Calculated properties

crystal	space group	case	method	remark	result
α-cristobalite SiO2(101) with 4.9 single silanols per nm²	-	band of the antisymmetric Si-O stretch of O bonded to two Si (one mode per cell) at the reacting site after the step O-H* + SiMe3Cl → O-SiMe2Cl* + CH4, 1.6 nm² cell	GGA-PBEsol	not checked against measurements; the product may have lower forms; rough, from few k-points	infrared intensity (per cell, summed over both in-plane directions) 33 km/mol
orthorhombic PRhZr	#62	r2SCAN-relaxed structure, b < a < c	LAK + Boltzmann transport with a constant relaxation time	the same calculation in r2SCAN missed its lab check on Hall coefficients for a constant mean free path; its Fermi surface is small, so slight doping could change this greatly; the mean Hall coefficient's sign depends on the scattering that is assumed	ordinary weak-field Hall coefficient at 295 K (negative if electron-like) (field along a) -136 ×10⁻¹⁰ m³/C; ordinary weak-field Hall coefficient at 295 K (negative if electron-like) (field along b) -80.3 ×10⁻¹⁰ m³/C; ordinary weak-field Hall coefficient at 295 K (negative if electron-like) (field along c) -40.0 ×10⁻¹⁰ m³/C; ordinary weak-field Hall coefficient at 295 K (negative if electron-like) (averaged over directions) -85.3 ×10⁻¹⁰ m³/C
HfO$_2$ (amorphous, 6.7 surface OH per nm²)	-	C atom (bonded to H, O and C, and to O of the surface) of intact adsorbed butanal, at a coverage of 0.84/nm²	r2SCAN on r2SCAN+rVV10 geometries	one small patch, and a learned potential made the glass; a bond of the surface opens	Bader charge of C (ground state) 1.02 e; Bader charge of C (with the core hole, counting its charge) -0.09 e; adsorbate's gain of Bader electrons with the core hole (which overstates the charge transfer) 0.62
amorphous InGaZnO_x (In/Ga/Zn molar ratio 1/2/1)	-	Ga atom (with a share of the trapped electrons; neighbours O at 1.88, 1.92 and 2.06 Å; nearest metal Ga at 2.61 Å; 1.63 Å from the defect) at an O vacancy (charge 0; the missing O was bonded to 3 Ga; nearest metals Ga at 1.6 Å, Ga at 1.8 Å, Ga at 2.4 Å, Zn at 2.7 Å and Ga at 3.5 Å)	r2SCAN ΔSCF	not checked against measurements; a learned potential made the glass	core-level Ga 2p binding-energy shift (relative to its element's mean in the defect-free film) -0.03 eV
interstitial O in a non-crystalline In-Ga-Zn mixed oxide (In:Ga:Zn = 4:1:1 by moles of metal)	-	peroxo site, q = 0 geometry: d(O–Zn) = 2.01 Å, d(O–In) = 2.21 and 2.65 Å, d(O′–In) = 2.20 and 2.26 Å	HISS	a learned potential made the glass; not checked against measurements, and a related check on crystals missed; a single hole may be bound too weakly; one site in one model; includes a lasting rearrangement of the glass	effective correlation energy U -1.02 eV
gas-phase dissociative ionization e⁻ + SnMe3(OSiH3) → SnMe2(OSiH3)⁺ + CH3 + 2 e⁻	-	-	ωB97M-V//ωB97X-D3(BJ)	not checked against measurements	thermochemical threshold energy at 0 K 9.67 eV
Σ37 (750)[001] symmetric tilt grain boundary in fcc Cu	-	-	PBEsol + Landauer transport	the same calculation in r2SCAN missed its lab check	specific resistance 0.0932 fΩ m²; mean electron reflection probability 9.83 %; Landauer conductance per area 1.055 ×10¹⁵ S/m²
cubic Ga$_2$IrLi	#225	r2SCAN-relaxed structure	r²SCAN	-	mean Fermi velocity 9.59 ×10⁵ m/s
wurtzite AlN with B on 16.7% of the cation sites	-	(0001) film at 0% biaxial strain, one quasi-random Al40B8N48 cell	LDA	the same calculation in HSE06 missed its lab check	computed band gap (counting any defect levels) 4.48 eV
orthorhombic Cu$_4$Sn$_4$Y$_3$	#71	r2SCAN-optimized geometry with lattice parameters a < b < c	HSE	-	ballistic conductance per area (across the (111) plane) 0.258 ×10¹⁵ S/m²
gas-phase dissociative electron attachment e⁻ + Pd(allyl)(NH2) → Pd(NH2) + allyl⁻	-	-	r2SCAN-D4//ωB97X-D3(BJ)	not checked against measurements	thermochemical threshold energy at 0 K 2.51 eV
gas-phase reaction As(OMe)3 + H2O → As(OH)(OMe)2 + MeOH	-	-	transition-state theory on PBE0-D3(BJ)	not checked against measurements; the barrier from the reactants' complex may be much higher	log10 of the rate per molecule in s⁻¹ under 100 Pa of the co-reactant (200 °C) -8.6; log10 of the rate per molecule in s⁻¹ under 100 Pa of the co-reactant (300 °C) -6.8; log10 of the rate per molecule in s⁻¹ under 100 Pa of the co-reactant (400 °C) -5.4
beta-N$_4$Si$_3$	-	oxygen-carbon pair ($\mathrm{O_{N}}$–$\mathrm{C_{Si}}$), lowest formation energy configuration for each q	HSE	not checked against measurements	relaxation volume (charge 0) -5.5 Å³
amorphous InGaZnO_x (In/Ga/Zn molar ratio 2/1/1)	-	O atom (bonded to 2 In and 1 Zn; 2.89 Å from the defect) at an O vacancy holding one H (charge -1; as H on metal; the missing O was bonded to 2 Ga and 1 Zn; nearest metals Ga at 1.7 Å, Ga at 1.9 Å, Zn at 2.4 Å, Ga at 2.6 Å and Ga at 3.7 Å)	r²SCAN	not checked against measurements; a learned potential made the glass; the structure isn't a minimum in HSE06; metals trap two of the electrons, and in HSE06 such forms are almost never as stable as charge +1; without the cell's charged background, about 0.2 eV higher per unit of positive charge; with the core hole its sign may differ	initial-state O 1s binding-energy shift (relative to its element's mean in the defect-free film) -0.44 eV; initial-state O 1s binding-energy shift (relative to the same atom without the defect) 0.00 eV
t-Hf$_{0.5}$Zr$_{0.5}$O$_2$ (101) slab in vacuum (P42/nmc, 5 cation layers)	-	alternating Hf/Zr planes, NH replacing O at a coverage of 4 per 45 Å² per side, indexed to a 3.6 × 3.6 × 5.2 Å cell	one-shot HSE06 on r2SCAN+rVV10 orbitals and geometries	not checked against measurements; sensitive to the arrangement of H	change in ionisation energy from the bare film (from the bulk band edge, mean of both faces) -1.65 eV
interstitial H near the interface of SiO$_2$ on Si$_{0.75}$Ge$_{0.25}$(001) strained to Si	-	site in a-SiO$_2$ at 5.4 Å from interface no. 1, bound to 1 O in the +1 state and to 1 Si in the -1 state	HSE	one site in one model	net spin moment (charge state 0) 1 μB; intrinsic atomic orbital (IAO) charge of the H atom (charge state 0) 0.01 e; largest Hirshfeld spin of one atom, on H (charge state 0) 0.86 μB
the intermediate in the aqueous cleavage of the Si-Si bond of SiH(SiH3)2-SiH3 (a cluster model of silicon) by F⁻	-	3 further explicit waters, etchant at 1 mol/L, direct path with no adduct; at this point: with the bond broken and a new group on the center	ωB97M-V/SMD//B3LYP-D4	-	intrinsic atomic orbital charge on the central Si 0.72 e; intrinsic atomic orbital charge on the leaving Si -0.28 e
low-density amorphous InGaZnO$_4$ (5.53 g/cm³)	-	O atom (neighbours Ga at 1.84 Å (which has 3 O), Zn at 1.94 Å (4 O), Zn at 1.95 Å (4 O), Zn at 2.36 Å (5 O); 3.33 Å from the defect) at an O vacancy (charge 0; the missing O was bonded to 2 Ga and 3 Zn; nearest metals Zn at 1.7 Å, Ga at 1.7 Å, Ga at 2.3 Å, Zn at 2.4 Å and Zn at 2.5 Å)	r2SCAN with a full core hole	such values missed their lab check; a learned potential made the glass	shift of the onset of the O K-edge absorption (relative to the same atom without the defect) -0.51 eV; shift of the centroid of the O K-edge absorption (relative to the same atom without the defect) 0.31 eV
diffusion of the Sc vacancy along the coincidence interface of Al3Sc(111) with N-terminated WC-type TaN(0001)	-	1:4 lattice match, 0° rotation, strains of -1.6% and -1.6% in TaN	GGA-PBEsol	the same calculation in r2SCAN missed its lab check; an idealized interface	segregation energy from the same defect in bulk Al3Sc (negative if bound) -0.50 eV
AlCl overlayer on Rh(111)	-	surface cell area 1.01 nm²	rev-vdW-DF2	the surface itself rearranges	work function (11.9 per nm²) 5.36 eV; mean Bader charge per adsorbate (11.9 per nm²) 1.16 e
Si2N2O	Cmc21	Al on Si's site, charge +1, spin 1, about C1 symmetry, nucleus: Si with 1 O at 1.60 Å and 3 N at 1.70 to 1.77 Å, 1.77 Å from the atom with the most spin	HSE	the isotropic part lacks core polarization	principal ²⁹Si hyperfine value (smallest in size) 13.0 MHz; principal ²⁹Si hyperfine value (middle in size) 13.3 MHz; principal ²⁹Si hyperfine value (largest in size) 13.9 MHz
wurtzite AlN	P63mc	interstitial C, in its lowest form at each charge	HSE	not checked against measurements	transition level above valence band (+2/+1) 2.11 eV; pressure coefficient of the transition level's height above the valence band (+2/+1) 3 meV/GPa; pressure coefficient of the transition level's depth below the conduction band (+2/+1) 40 meV/GPa
Ge-N scission by OH⁻ at an oxidized Ge nitride surface (aqueous, cluster model Ge(OH)$_3$-NH$_2$)	-	3 extra explicit H2O, [etchant] = 1 M, associative pathway	ωB97M-V/SMD//B3LYP-D4	this method missed its lab check	electronic energy of the third intermediate relative to the separated reactants (adduct) -85.4 kJ/mol; electronic energy of the fourth transition state relative to the separated reactants (Ge-N breaks) -75.6 kJ/mol; electronic energy of the product complex relative to the separated reactants -94.8 kJ/mol
the gas-phase silylation MoCl5 + Si2H6 → Mo(SiH3)Cl4 + SiH3Cl	-	-	r2SCAN-D4 on a saddle from the learned potential OrbMol-v2	not checked against measurements; DFT didn't confirm this saddle	transition-state electronic energy relative to the separated reactants (doublet path) 50.6 kJ/mol